Calculated properties

crystal; system; method; remark; result
hydroxylated monoclinic ZrO2(001) with 7.5 bridging OH/nm²; "reaction O-H* + O-Hf(NMe2)3* → (O)2Hf(NMe2)2* + HNMe2 (later ligand exchange; following O-H* + Hf(NMe2)4 → O-Hf(NMe2)3* + HNMe2; the grafted Hf is bonded to two O and one OH of the surface), 1.07 nm² slab cell"; r2SCAN+rVV10; "not checked against measurements; other bonds change too"; "reaction energy (to the separated products) 0.85 eV; reaction energy (to the adsorbed products, before desorption) -0.19 eV; desorption energy of the gaseous product 1.04 eV"
4-layer stack of BN in Ab Ca Ab Bc stacking; registry given bottom first, anions in caps; r2SCAN+rVV10; not checked against measurements; "valence band maximum relative to the vacuum above (at 0.95 of the way from Γ to K) -5.895 eV; share of the valence band maximum on layer 1 from the bottom 14 %; share of the valence band maximum on layer 2 from the bottom 78 %; share of the valence band maximum on layer 3 from the bottom 8 %; share of the valence band maximum on layer 4 from the bottom 0.00 %; conduction band minimum relative to the vacuum above (at M) -1.029 eV"
pristine (-111) facet of m-HfO2; C atom (bonded to 2 H, C and Zn) of intact adsorbed ZnEt2, adsorbate coverage of 0.76 per nm²; HSE06 ΔSCF on r2SCAN+rVV10 geometries; not checked against measurements; core-level C 1s binding-energy shift (relative to C bonded to 2 H, C and Zn in gaseous ZnEt2) -0.61 eV
alpha-cristobalite SiO2 (101) surface carrying 4.9 × 10¹⁴ single silanols/cm²; "band of the Si-O stretch of OH bonded to Si (mixed with the motion of the slab's own bonds; 2 modes per cell) at the reacting site after the step Hf-O-H* + SiCl4 → Hf-O-SiCl3* + HCl (earlier: HfCl4 binds at O-H and loses Cl as HCl, then H2O replaces the grafted group's Cl with OH, releasing HCl (three times)), lateral cell size 1.6 nm²"; DFT-PBEsol; "not checked against measurements; a dipole slope is far from the other methods'; the product may have lower forms"; infrared intensity (per cell, field normal to the surface) 220 km/mol
breaking of the Ge-Si bond in a cluster model of SiGe, Ge(OH)2F-SiH3, on reaction with HF2⁻ in the aqueous phase; 1 M etchant, 3 more waters treated explicitly, associative channel; ωB97M-V/C-PCM//B3LYP-D4; this method missed its lab check; "Gibbs energy of the third intermediate relative to the separated reactants (with the bond broken and a new group on the center, 25 °C) 132.2 kJ/mol; Gibbs energy of the fourth transition state relative to the separated reactants (2 H transfers, 25 °C) 142.0 kJ/mol; Gibbs energy of the product complex relative to the separated reactants (25 °C) -35.4 kJ/mol"
incoming H atom adsorbed on Ru(0001) with 7.5 H per nm² already on the surface; simulation cell of 1.59 nm² in the surface plane; optB88-vdW//rev-vdW-DF2; the same calculation in rev-vdW-DF2 missed its lab check on clean surfaces; formation energy (against H2(g)) -0.50 eV
amorphous indium gallium zinc oxide with an atomic ratio of In:Ga:Zn = 3:1:1; "Zn atom (neighbours O at 1.88, 1.90, 2.06 and 2.09 Å; H at 2.04 Å; nearest metal Zn at 2.76 Å; 2.04 Å from the defect) at interstitial H (charge 0; as H on metal; nearest metals Zn at 1.7 Å, Zn at 2.0 Å, In at 2.9 Å, In at 3.0 Å and In at 3.2 Å)"; LAK on r2SCAN geometries; "a learned potential made the glass; the structure isn't a minimum in HSE06; this form is never the stable one in HSE06"; "net s spin on the atom (in its PAW sphere) -0.005 electrons; net p spin on the atom (in its PAW sphere) -0.004 electrons; net d spin on the atom (in its PAW sphere) 0.018 electrons"
amorphous indium gallium zinc oxide with an atomic ratio of In:Ga:Zn = 2:1:1; "H atom (neighbours Ga at 1.78 Å (which has 2 O), Zn at 1.80 Å (3 O), In at 2.23 Å (5 O); nearest O at 2.67 and 2.79 Å) at an O vacancy holding one H (charge 0; as H on metal; the missing O was bonded to 1 In, 1 Ga and 1 Zn; nearest metals Zn at 2.0 Å, Ga at 2.2 Å, In at 2.2 Å, Ga at 3.0 Å and Zn at 3.5 Å)"; DFT-r2SCAN; "a learned potential made the glass; the structure isn't a minimum in HSE06; it may ionize in a larger cell; this form is never the stable one in HSE06"; net s spin on the atom (in its PAW sphere) 0.023 electrons